fluorite-type AuIn2, uniaxial strain ε = -0.8% along [111] / HISS / calculated band gap 0.0 eV [observed: unstrained AuIn2 (Fm-3m): band gap = 0 eV (a metal, no gap)]
In7P2Sb5 (R3m) / HISS+SOC / calculated band gap 0.0 eV
silver zinc indium selenide AgZn2InSe4 (I-42m) / SCAN0 / calculated band gap 2.4 eV
wurtzite MgS / PBEsol / calculated band gap 3.3 eV